Computed values

PET-MAD-S 1.6 (machine-learned potential) gives In6Ga2As7N [Pm] (remark: doubtful: the cell and its end members may not have kept one structure) a mixing energy relative to In3GaN4 and In3GaAs4 in the Pm structure of 108.3 meV per atom.